First-principles data

C_i in α-Al2O3 [R-3c] (μ_tot(q = +4) = 0 μB, μ_tot(q = +3) = 1 μB, q = +3 in a metastable atomic configuration) was studied in r²SCAN (remark: the same atoms are lower as another defect; an unsure charge correction; this method missed its lab check), where its (4+/3+) level relative to the valence band maximum equals 0.98 eV and its (4+/3+) level's depth below the conduction band minimum equals 6.17 eV. B on W's site in 2H-WS2 [P63/mmc] was studied in G0W0 from r²SCAN + r²SCAN+rVV10 relaxation energies (remark: not converged with the cell's size; not checked against measurements), where its (0/-) level relative to the valence band maximum equals 0.49 eV and its (-/2-) level relative to the valence band maximum equals 1.13 eV.